## CuO2Sn [P4mm, No. 99], 2D slab, 3 layers
rev-vdW-DF2 results
electronic density of states near the Fermi level (within about 0.2 eV): 0.293 states/eV per atom

## GeN4Si2 [P2_1/m, No. 11], gallium atom occupying a germanium lattice site (Ga_Ge), 1 in 4
revPBE+D3 results
remark: doubtful: it includes the strain energy of another functional's geometry
substitutional energy: 0.45 eV